First-principles data

compound; symmetry; case; method; remark; result; experimental value
Ag6AlBi; Pmm2; -; GGA-PBEsol; -; density of states within about 0.4 eV of the Fermi level 0.279 states/eV per atom; -
TiMo3Al3; R3; Zr substituting for Ti, 1 in 5; GGA-PBE; -; density of states within about 0.4 eV of the Fermi level 0.793 states/eV per atom; -
Si2Sn; I4/mmm; neutral Sn antisite on the Si site, 27-atom host supercell; GGA-PBEsol; doubtful; density of states within about 0.4 eV of the Fermi level 0.433 states/eV per atom; -
AlRuSc2; P4/mmm; -; GGA-PBE; -; "density of states within about 0.4 eV of the Fermi level 0.503 states/eV per atom; shear modulus (Hill average) 59.50 GPa; Young's modulus (Hill average) 151.2 GPa; Poisson's ratio (Hill average) 0.271; longitudinal speed of sound in a polycrystal 6.107 km/s; transverse speed of sound in a polycrystal 3.425 km/s"; -
h-MnO3Sc; -; -; LDA; -; "density of states within about 0.4 eV of the Fermi level 0.160 states/eV per atom; spin polarisation near the Fermi level -11.97 %; largest spin moment on one atom 3.401 μB"; ordered moment = 4 μB (hexagonal YMnO3 type, for Mn, approximate, neutron diffraction)
O8TaTi3; Pmmm; -; r²SCAN; -; density of states within about 0.4 eV of the Fermi level 0.505 states/eV per atom; -
NbSi4Y; Amm2; neutral Y vacancy, 30-atom host supercell; GGA-PBEsol; -; density of states within about 0.4 eV of the Fermi level 0.321 states/eV per atom; -
Al12MoNb2Ta; Pmmm; -; GGA-PBEsol; -; density of states within about 0.4 eV of the Fermi level 0.261 states/eV per atom; -
Ge2MoNbSi2; Pm; -; AM05; -; density of states within about 0.4 eV of the Fermi level 0.338 states/eV per atom; -
AgMg; R-3m; neutral Mg vacancy, 32-atom host supercell; LDA; -; density of states within about 0.4 eV of the Fermi level 0.321 states/eV per atom; -
beta-As2BaZn2; I4/mmm; -; GGA-PBEsol; -; density of states within about 0.4 eV of the Fermi level 0.078 states/eV per atom; -
AuZnGa; P31m; -; rVV10; -; density of states within about 0.4 eV of the Fermi level 0.293 states/eV per atom; -